Simulation summary

At the BEEF-vdW level, Ni_Co in a sheet of AuCoF6 (site fraction 1/4) shows a calculated widest gap in the density of states around EF of 0.520 eV and a calculated highest occupied to lowest unoccupied eigenvalue gap of 0.520 eV.